Computed values

TaW2Al6 (C222) was studied in OFR2, where its density of states N(E) averaged over approximately EF ± 0.2 eV equals 0.713 states/eV per atom.
Within PET-OMat-S (machine-learned potential), orthorhombic Fe₄Co₃MnB₄ (No. 38) is found to have a G_VRH of 118.9 GPa, a VRH Young's modulus of 304.6 GPa, a Poisson's ratio (Hill) of 0.281, an aggregate compressional wave velocity VP of 7.127 km s⁻¹, a polycrystalline transverse sound velocity of 3.933 km s⁻¹ and a ΘD (elastic) of 627.9 K.
rhombohedral MnInF₆ (No. 166) was studied in PBEsol, where its magnetic moment per atom equals 0.29 μB per atom.
Within PET-OMAD-S (machine-learned potential), trigonal Al₃NAs₂ (No. 164) is found to have a softest optical mode frequency at q = 0 (negative if unstable) of -119.9 cm⁻¹.
Within SOGGA11, Ni3Ga (I4/mmm) (+1.5% uniaxial strain along [110], other dimensions held) is found to have a Fermi velocity averaged over the Fermi surface of 1.551 10⁵ m/s, a strain energy per atom of 1.493 meV atom⁻¹ and a uniaxial stress σ (positive in tension) of 3.168 GPa.
Within rev-vdW-DF2, monoclinic Hf₂Zr₂Se₇Te (No. 6) (+1.5% uniaxial strain along [100]) is found to have a cell volume per atom of 25.9 Å³/atom.
Within PET-OMat-S (machine-learned potential), cubic Pd₃Sb (No. 221) (on the lattice of Ni3Sb) is found to have a G_VRH of 123.6 GPa, a VRH Young's modulus of 342.6 GPa, a C11 of 599.7 GPa, a C12 of 452.3 GPa, a C44 of 174.8 GPa and a Poisson's ratio (Hill) of 0.386.
In5Ga2NSb6 (R3m) was studied in r2SCAN, where its ΔEf equals -0.07 eV/atom.
Within AM05, Ta4Fe2NiPtSn4 (I-4) is found to have a reciprocal of the direction-averaged inverse hole effective mass of 1.139 m0.
SnGe4S3Te2 (R3m) (+1.6% biaxial strain in the (0001) plane) was studied in HSE06, where its calculated bandgap energy equals 0.82 eV.
Within PET-OMat-S (machine-learned potential), tetragonal Ca₂Ni₄AgSb₃ (No. 115) is found to have a cell volume per atom of 19.4 Å³/atom.
Within OFR2, cubic TiFe₄In (No. 216) (+2.4% biaxial strain in the (111) plane, other dimensions held) (remark: doubtful) is found to have a density of states N(E) averaged over approximately EF ± 0.2 eV of 0.623 states/eV per atom, a spin polarization near EF of 11.15 % and a largest local magnetic moment (spin contribution) of 2.006 μ_B.